Computed values

Calculations on the (110) surface of MnCoSb (Fm-3m) (ending in MnCoSb over MnCoSb) with r²SCAN yield a WF of 4.39 eV.

Calculations on the (112̄1) hexagonal NbCrGe surface (P6̄2m, hexagonal) (terminated by CrGe over Nb) with r²SCAN yield a WF of 4.52 eV.

With r²SCAN, we obtain for the (0001) hexagonal SrLaPd₄In₂ surface (P6̄m2, hexagonal) (terminated by Pd over In) a WF of 4.25 eV.

With r²SCAN, we obtain for the (0001) hexagonal Sc₂Fe₃Si surface (P6₃/mmc, hexagonal) (terminated by Sc over 3 Fe) a WF of 2.58 eV.

Calculations on the (011) surface of NiPdSi2 (P21/m) (ending in 2 Si over NiPd) with r²SCAN yield a WF of 4.76 eV.

Calculations on the (001) surface of V3GeC (Cmcm) (ending in VGe over V) with r²SCAN yield a WF of 4.23 eV.

With r²SCAN, we obtain for the (001) tetragonal LaIrPtAl₂ surface (P4/nmm, tetragonal) (terminated by half a layer of La over Al) a WF of 2.57 eV.

With r²SCAN, we obtain for the (101) tetragonal BaPdSn₃ surface (I4mm, tetragonal) (terminated by half a layer of Ba over Sn and Pd) a WF of 2.77 eV.